Computed values

Compound	Symmetry	System	Method	Remark	Result
Cd5Zn2Se2Te5	R3m	-	Stillinger-Weber (force field)	without LO-TO splitting	ω_max(Γ) 284 cm⁻¹
Zr2Mn	I4/mmm	-	HSE06	doubtful: it includes the strain energy of another functional's geometry	enthalpy of formation 0.5 eV per atom
potassium lanthanum iodide (KLaI4)	P4/mmm	-	BEEF-vdW	-	mean atomic volume 45 Å³ per atom
CoAl2SeO8	Cmmm	-	PBEsol+DMFT	-	highest long-lived on-site d-electron moment in the paramagnetic (PM) phase 0.936 Bohr magnetons; largest instantaneous d-shell moment m_inst 1.502 Bohr magnetons
C10H24N2NiO6	C2	-	r²SCAN+rVV10	-	distance from nickel to the furthest atom in its first coordination sphere 2.067 angstrom
BaTiAs2O8	P-3	(0001)-plane biaxial strain: +4.5%	ωB97X	-	computed direct band gap 9.485 eV
Mg2Si2SbPAs2	P1	-	HSE06	-	mean atomic volume 24 Å³ per atom
Ti-Nb-Ir compound Ti5Nb4Ir	P4/mmm	constrained to the Ti5Mo4Ir lattice	PET-OMAD-S (machine-learned potential)	-	elastic stiffness constant C44 21.11 GPa; Poisson's ratio from the Hill-averaged bulk and shear moduli 0.444
Mg-Sc-Pd-Pt compound Mg2Sc2Pd3Pt9	I4/mmm	-	HSE06	-	mean density of states in a window of roughly ±0.4 eV centred on E_F 0.647 states/eV per atom
Mn-Ru-Pb compound MnRu4Pb3	I4/mmm	-	PBEsol	-	mean density of states in a window of roughly ±0.4 eV centred on E_F 0.638 states/eV per atom; largest single-site spin moment (m_max) 3.479 Bohr magnetons
Nb4Co3Ni3Cu2	Pm	+1.6% biaxial strain in the (001) plane	r2SCAN	-	mean atomic volume 13 Å³ per atom
AuPd4Sb	R-3m	-	PET-MAD-S 1.6 (machine-learned potential)	without LO-TO splitting	ω_max(Γ) 219 cm⁻¹
zirconium titanium sulfide (ZrTi3S8)	P2/m	-	HSE03	-	computed energy band gap 0.6 eV
rubidium lead chloride (RbPbCl3)	R-3	-	SevenNet-0+D3(BJ) (machine-learned potential)	-	mean atomic volume 35 Å³ per atom
Mn-Nb-Zn compound MnNbZn4	F-43m	constrained to the TiNbZn4 lattice	SCAN	-	magnetization M 0.1 μB per atom
Mn-Fe-Pd-Ni compound MnFe4Pd4Ni	P4mm	-	r2SCAN	-	mean density of states in a window of roughly ±0.2 eV centred on E_F 0.580 states/eV per atom; spin polarisation in the vicinity of the Fermi level -54.30 %; largest single-site spin moment (m_max) 3.782 Bohr magnetons